DFT results

With WC, we obtain for Ba1 Cr1 O6 Sr1 Ta1 (No. 216) (remark: not the ground state; doubtful: it includes the strain energy of another functional's geometry) an alloy formation enthalpy from the I4/m parent compounds Sr2CrTaO6 and Ba2CrTaO6 of 7.689 meV atom⁻¹.